Formula	Symmetry	System	Method	Remark	Result
O vacancy near the interface of SiO<sub>2</sub> on polar GaN surfaces	-	0.7 Å into the amorphous SiO2 from interface 1, the Ga face, (0001), of GaN against SiO2, total charge 0, reaction: the O vacancy + H2 → 2 H on its cations	HSE06	one path at one site in one model; not checked against measurements	forward barrier 0.39 eV; reverse barrier 1.71 eV; reaction energy (final less initial state) -1.32 eV
Ni<sub>2</sub>Si	Pnma, orthorhombic	-	RPBE on rescaled r2SCAN geometries	-	bulk density of states at the Fermi level 0.561 states/(eV atom)
4H-SiC	-	C<sub>Si</sub>–H<sub>i</sub> pair, 4H polytype, charge 0, spin 1/2, on the hexagonal site of Si, about Cs symmetry, nucleus: Si with 4 C at 1.88 to 2.00 Å, 3.19 Å from the atom with the most spin	r2SCAN on HSE06 geometries	-	net spin on the atom (in its Voronoi cell) 0.039 electrons
reactant complex (RC) for the ligand-exchange reaction InCl<sub>3</sub> + Al(CH<sub>3</sub>)<sub>3</sub> → In(CH<sub>3</sub>)Cl<sub>2</sub> + Al(CH<sub>3</sub>)<sub>2</sub>Cl in the gas phase	-	singlet	PBE0-D3(BJ)//ωB97X-D3(BJ)	not checked against measurements	enthalpy at 298 K relative to the separated reactants -45.9 kJ/mol
Ce-doped tetragonal Hf<sub>0.5</sub>Zr<sub>0.5</sub>O<sub>2</sub> (P42/nmc) with 6.25% of the cation sites substituted	-	clamped to the polar phase's (111) plane at -1% biaxial strain, in its own lowest orientation, one quasi-random Hf15Zr15Ce2O64 cell	r2SCAN+rVV10	-	effective coordination number of O 3.3; mean bond length of O 2.154 Å
MgCp2 adsorbed on a free monolayer of WSe2	-	coverage 0.66 per nm², intact	RPBE-D3//r2SCAN+rVV10	not checked against measurements	adsorption energy (negative if bound) -0.51 eV
Si<sub>2</sub>Cl<sub>6</sub> adsorbate on a bare germanium (100) substrate, p(2×2) buckled-dimer surface	-	coverage 0.78 per nm², intact	r2SCAN+rVV10	this method missed its lab check; at best metastable, as a reacted form is lower in r2SCAN+rVV10	adsorption energy (negative if bound) -0.70 eV
TiO<sub>2</sub>:W (anatase, 2 W in place of Ti plus 1 vacant Ti site per 8 f.u.)	-	lowest arrangement found, stress-free, space group P2, the ideal anatase cell's axes a ≤ b, single domain at 0 K and fixed strain	r2SCAN+rVV10 with PBEsol's Born charges and ε∞	this method missed its lab check; the cell is polar, so this may be a frozen ferroelectric's response	permittivity between fields of ±1 MV/cm (along b) 54.9; polarization induced by 1 MV/cm (along b, in the stiffer sense) 3.91 μC/cm²; energy density stored at 1 MV/cm (along b, in the stiffer sense) 1.89 J/cm³; polarization induced by 1 MV/cm (along b, in the softer sense) 5.62 μC/cm²; energy density stored at 1 MV/cm (along b, in the softer sense) 3.05 J/cm³
Br atom transfer from adsorbed MoBr<sub>3</sub> to the Si-terminated (112) surface of tetragonal MoSi<sub>2</sub>, leaving MoBr<sub>2</sub>*	-	-	optB88-vdW//rev-vdW-DF2	this method puts whole depositions too far uphill	reaction energy (each species adsorbed separately) -0.38 eV
anatase-type TiO<sub>2</sub> with a clean exposed (101) plane	-	ordered monolayer of the phosphonic acid C11H25O3P (R-PO(OH)2 → RPO3H* + H*, R = undecyl, H* on a surface anion)	rev-vdW-DF2	this kind of calculation missed its lab check; at one density or more, protons moved, so the layer isn't quite the equation's product	packing density with the lowest energy per molecule (out of 2.58, 3.45 and 5.17) 2.58 molecules/nm²
N<sub>2</sub>H<sub>4</sub>(ads) on Si<sub>0.5</sub>Ge<sub>0.5</sub>(100)-(2×1)-Cl, with two Cl per dimer, one on each atom	-	coverage 0.82 per nm², intact	r2SCAN+rVV10	not checked against measurements; one random arrangement of the alloy	adsorption energy (negative if bound) -0.73 eV
gaseous WOI2	-	name: diiodooxotungsten	r2SCAN-D4//ωB97X-D3(BJ)	the singlet is spin-contaminated, so the true gap may differ much	electronic energy of the singlet relative to the triplet 0.11 eV
bare (0001)-oriented β-Si<sub>3</sub>N<sub>4</sub> surface	-	surface N atom (bonded to 2 Si; 0.2 Å below the surface's top heavy atom; one of 9 alike)	r2SCAN on r2SCAN+rVV10 geometries	the surface is metastable, as it has a lower form	Bader charge of N (ground state) -2.15 e; Bader charge of N (with the core hole, counting its charge) -1.61 e
clean Si(001)-2×1, with one Sn atom in the nearest like top site that isn't bonded to the site	-	reaction SiH2Cl2(g) → SiHCl2* + H* (dissociative adsorption) at the two atoms of one dimer (bare Si and bare Si), 2.36 nm² cell	r2SCAN+rVV10	-	Si-Si distance at the transition state (a bond that the reaction forms) 2.85 Å; H-Si distance at the transition state (a bond that the reaction forms) 1.68 Å; Si-H distance at the transition state (a bond that the reaction breaks) 1.61 Å; lower bound on the transition state's imaginary frequency 84 cm-1
Al	-	diffusion of the Mg<sub>Al</sub>-Vac<sub>Al</sub> complex, path: the lowest for long-range travel	PBEsol	a rival form or path lies close; this method missed its lab check	lowest principal value of the saddle's elastic dipole less the ground state's orientation average (positive if it expands the crystal) -0.2 eV; middle principal value of the saddle's elastic dipole less the ground state's orientation average (positive if it expands the crystal) 0.2 eV; highest principal value of the saddle's elastic dipole less the ground state's orientation average (positive if it expands the crystal) 4.9 eV
otherwise H-covered Si(110)	-	band of the Si-H stretch of SiH bonded to Ge and two Si (one mode per cell) at the reacting site after the step SiH2Cl2(g) → SiH2Cl* + Cl* (at two bonded surface atoms (bare Ge and bare Ge)), 1.3 nm² cell	rev-vdW-DF2	the product may have lower forms	harmonic wavenumber 2094 cm-1
acetylacetone (enol) adsorbed on fluorinated monoclinic ZrO2(-111), with 18.0 F per nm²	-	coverage 0.75 per nm², intact	r2SCAN+rVV10	the surface is metastable, as it has a lower form; a bond of the surface opens	shortest bond from adsorbate O to surface Zr 2.14 Å; shortest hydrogen bond (O-H···F, from the adsorbate's H to the acceptor) 1.82 Å; largest change in O-H bond length on adsorption -0.055 Å; largest change in C-O bond length on adsorption 0.033 Å; largest change in C-C bond length on adsorption -0.029 Å
monoclinic HfO<sub>2</sub>	-	B<sub>i</sub>, charge +3, C1 symmetry, atom: the defect's B, with 4 O and 3 Hf as neighbours	r2SCAN	the structure may be metastable in r2SCAN	single-atom (Einstein) wavenumber (stiffest axis, with all other atoms held) 1008 cm-1; single-atom (Einstein) wavenumber (middle axis, with all other atoms held) 923 cm-1; single-atom (Einstein) wavenumber (softest axis, with all other atoms held) 628 cm-1
the reaction SiCl2SiCl3* → SiCl3* + SiCl2* on Si-terminated NiSi2(111)	-	-	r2SCAN+rVV10//rev-vdW-DF2	the same calculation in rev-vdW-DF2 missed its lab check; further bonds break past the saddle	activation barrier from the adsorbed reactant 0.72 eV
amorphous In-Ga-Zn-O (In:Ga:Zn = 3:2:1)	-	Zn atom (bonded to 4 O; 2.36 Å from the defect) at an O vacancy holding one H (charge -1; as H on metal; the missing O was bonded to 2 In, 1 Ga and 1 Zn; nearest metals Ga at 2.1 Å, In at 2.1 Å, Zn at 2.4 Å, In at 2.5 Å and In at 3.6 Å)	r2SCAN	not checked against measurements; a learned potential made the glass; metals trap two of the electrons, and in HSE06 such forms are almost never as stable as charge +1; includes a lasting rearrangement of the glass; without the cell's charged background, about 0.2 eV higher per unit of positive charge; with the core hole its sign may differ	initial-state Zn 1s binding-energy shift (relative to its element's mean in the defect-free film) 0.38 eV; initial-state Zn 1s binding-energy shift (relative to the same atom without the defect) 0.13 eV
isolated system of one neutral sodium atom and one neutral thallium atom	-	lowest electronic state found, the interaction energy over the bare nuclei's repulsion	scalar-relativistic r2SCAN	not checked against measurements; lacks spin-orbit coupling, which matters here	screening function (1.5 Å apart) 0.00177; screening function (1.6 Å apart) 0.00131; screening function (1.8 Å apart) 0.000715; screening function (2 Å apart) 0.000369; screening function (2.2 Å apart) 0.000153; screening function (2.4 Å apart) 2e-05
cyclo[CH(SiI)CHCHCHCH]* → cyclo[CH(Si)CHCHCHCH]* + I* on the Sc/Si-terminated ScSi(010) surface (axes c < a < b)	-	-	harmonic transition-state theory on RPBE//rev-vdW-DF2	the program warned about an electronic state; the path may rise further; a lower path, on which other bonds change too, may exist; the barrier may be far too high, as the path may not begin at the reactant's lowest pose; only an estimate, as no saddle converged	log10 of the backward rate constant in s⁻¹ (300 °C, per site at unit coverages) -11.2
outward hopping of atomic fluorine at the Si-terminated C54-type TiSi<sub>2</sub>(111) surface	-	axes a < b < c, the most weakly bound atom of an adsorbed layer of 4.4 F atoms/nm² (3 per cell), with the others left on the surface, from its most stable site 2.15 to 4.3 Å deep to that up to 2.15 Å deep	RPBE on rescaled rev-vdW-DF2 geometries	not checked against measurements; the clean surface is partly reconstructed; a lower route may have been missed	overall barrier (without zero-point energy) 0.32 eV
gaseous ZnCl(StBu)	-	name: (tert-butanethiolato)chlorozinc	binary-encounter-Bethe (BEB) theory on Hartree-Fock orbitals with an ωB97M-V threshold	not checked against measurements	total electron-impact ionization cross section at 70 eV 19.4 Å²; total electron-impact ionization cross section at 100 eV 18.9 Å²; total electron-impact ionization cross section at 200 eV 15.0 Å²; total electron-impact ionization cross section at 500 eV 8.99 Å²; total electron-impact ionization cross section at 1000 eV 5.53 Å²
polar orthorhombic (Pca21) HfO2 with Ca on 3.12% of the cation sites and compensating vacancies on 1.56% of the O sites	-	(001) film at +1% biaxial strain, one quasi-random Hf31CaO63 cell, single domain, axis 1 the long one and 3 along the polarization as counted from fluorite	PBEsol	not checked against measurements	elastic constant C11 330 GPa; elastic constant C22 372 GPa; elastic constant C33 363 GPa; elastic constant C23 118 GPa; elastic constant C13 101 GPa; elastic constant C12 120 GPa
polar orthorhombic (Pca21) HfO2 with Y on 6.25% of the cation sites, compensating vacancies on 1.56% of the O sites and uncompensated vacancies on 1.56% of the O sites	-	stress-free, one quasi-random Hf30Y2O62 cell, single domain, axis 1 the long one and 3 along the polarization as counted from fluorite	LDA	not checked against measurements	elastic constant C44 88 GPa; elastic constant C55 88 GPa; elastic constant C66 123 GPa
isolated system of one neutral chromium atom and one neutral platinum atom	-	lowest electronic state found, classical scattering by the repulsive part of the potential, by centre-of-mass energy	scalar-relativistic PBE0	not checked against measurements	momentum-transfer cross section (at 100 eV) 4.14 Å²; momentum-transfer cross section (at 300 eV) 2.70 Å²; momentum-transfer cross section (at 1000 eV) 1.56 Å²; momentum-transfer cross section (at 3000 eV) 0.860 Å²
glassy InGaZnO<sub>4</sub>	-	O atom (bonded to 1 Ga and 2 Zn; 3.39 Å from the defect) at interstitial H (charge +1; as a hydroxyl; nearest metals Zn at 2.3 Å, Zn at 2.3 Å, Zn at 2.6 Å, Zn at 2.6 Å and In at 2.8 Å)	LAK on r2SCAN geometries	such values missed their lab check; a learned potential made the glass	quadrupole coupling C_Q of ¹⁷O 3.95 MHz
bare Cu(111) surface	-	RuO4 adsorbed on a full inhibitor layer of 1-hexyne (bound by BuCCH → C6H9* + ½ H2; 6.1 per nm²), less one molecule per cell,, 1.48 nm² cell	r2SCAN+rVV10	the inhibitors move aside, over an unknown barrier	shortest distance from the molecule's O to the surface's Cu 1.95 Å; height of the precursor's Ru above the undisturbed layer's top heavy atom -5.0 Å; net Bader charge of the adsorbed molecule -2.12 e
bare Ru(0001) surface	-	reaction Hf(NMe2)4 → Hf(NMe2)3* + NMe2* (Hf(NMe2)4 = tetrakis(dimethylamido)hafnium) at a full inhibitor layer of 1-hexyne (bound by BuCCH → C6H9* + ½ H2; 6.3 per nm²), less one molecule per cell,, 1.57 nm² cell, gas at 10 Pa	transition-state theory on optB88-vdW//r2SCAN+rVV10	not checked against measurements; from a constrained structure, not a true saddle; with estimated vibrations	log10 of the rate constant of the reaction from the adsorbed state in s⁻¹ (250 °C) -46.6
zinc blende Al0.75Sc0.25N with Ca on 4.17% of the cation sites and Zr on 4.17% of the cation sites	-	stress-free, one quasi-random Al32Sc12Zr2Ca2N48 cell	HSE06 on r2SCAN+rVV10 geometries	this method missed its lab check	calculated band gap (counting any defect levels) 3.57 eV
reaction of HCl with S(GeH<sub>3</sub>)(GeH<sub>2</sub>OH) in water to give GeH<sub>2</sub>Cl(OH) and SH(GeH<sub>3</sub>)	-	undissociated molecules at 1 mol/L in pure water, no explicit solvent	LC-ωPBE-D3(BJ)/SMD//B3LYP-D4	checked against only a few measurements	Gibbs energy of reaction at 25 °C -28.4 kJ/mol